DFT results

[r²SCAN] Cu2 Li1 P2 Y1 [No. 164]: Cu NQR frequency ν_NQR (highest line) = 9.62 MHz, EFG Vzz (P) = -0.17 ×10²¹ V/m², P-site field-gradient asymmetry parameter = 0.00
[r2SCAN+U] Ag3 Cl6 I2 Pu1 [No. 12]: n(Ag 4d) per atom summed over filled states = 9.8, occupied Ag 4d band centre relative to EF = -2.78 eV, n(Pu 6d) per atom summed over filled states = 2.2, n(Pu 5f) per atom summed over filled states = 4.9, occupied Pu 5f band centre relative to EF = -2.61 eV, n(I 5p) per atom summed over filled states = 5.3